Simulation summary

cubic In3TaS4 [I-43m, no. 217]
functional: GGA-PBE
calculated least direct gap: 2.23 eV